Rb3MnH5 (space group I4/mcm) by r2SCAN and HSE06 => highest polar longitudinal frequency 1415 cm-1
BiRbF₆ (space group R3̄) by r2SCAN => highest polar longitudinal frequency 582 cm-1
Y3Ga5SiO14 (space group P3) by r2SCAN => highest polar longitudinal frequency 969 cm-1
SnMnCaO₄ (space group Imma) by r2SCAN+U and HSE06 => highest polar longitudinal frequency 676 cm-1
BeZnGe2As4 (space group I-4) by r2SCAN => highest polar longitudinal frequency 512 cm-1
SnTe₃O₈ (space group Ia3̄) by r2SCAN => highest polar longitudinal frequency 813 cm-1
FeTlBr₃ (space group Pnma) by r2SCAN+U+rVV10 and HSE06 => highest polar longitudinal frequency 232 cm-1
Ti₃Bi₂La₂O₁₂ (space group Fmm2) by r2SCAN => highest polar longitudinal frequency 845 cm-1
FeC2O4·2H2O (space group C2/c) by r2SCAN+U+rVV10 and HSE06 => highest polar longitudinal frequency 3522 cm-1
GaCd₂AgS₄ (space group I4̄2m) by r2SCAN => highest polar longitudinal frequency 362 cm-1
SrCu2O2 (space group I41/amd) by r2SCAN => highest polar longitudinal frequency 653 cm-1
V₂BaF₁₂ (space group C2) by r2SCAN and r2SCAN+rVV10 => highest polar longitudinal frequency 807 cm-1